* SrPd4Si in Pnma: r2SCAN energy of formation -0.69 eV/atom